Calculated properties

According to HSE06 hybrid DFT, MoP2 (No. 12) (remark: doubtful: it includes the strain energy of another functional's geometry) has an energy relative to the Cmc21 phase of 41.20 meV/atom.